We ran vdW-DF-cx on molybdenum ditelluride in P-3m1, No. 164 and found that its crystal density is 7.91 g/cm3, its signed distance to the hull of all other phases (positive above) is 56 meV per atom and its D(EF) is 0.12 per eV per atom. Measurements on MoTe2 (P63/mmc) find a density of 7.7 g/cm³.